DFT results

We ran r²SCAN+rVV10 on a Pca2_1 HfO2 (101) slab in vacuum (8 cation layers) (polar axis c, with 3 HCl taken up on each face per 36 Å² cell) (remark: not checked against measurements; it may have no barrier to the lower form; only metastable) and found that its mean bond length in cation plane 7 from the P+ surface is 2.126 Å and its mean bond length in cation plane 8 from the P+ surface is 2.226 Å.

When a freestanding (011)-oriented antipolar Pbca Hf0.5Zr0.5O2 thin film with a thickness of 8 cation layers (indexed on a 10.0 × 5.2 × 5.1 Å cell, Hf and Zr in alternate planes, with 3 H2O taken up on each face per 73 Å² cell) is calculated with r²SCAN+rVV10 (remark: not checked against measurements; sensitive to the arrangement of H), the mean nearest-neighbor cation–anion distance in cation layer 7 from the face with higher E_vac is 2.141 Å and the mean nearest-neighbor cation–anion distance in cation layer 8 from the face with higher E_vac is 2.096 Å.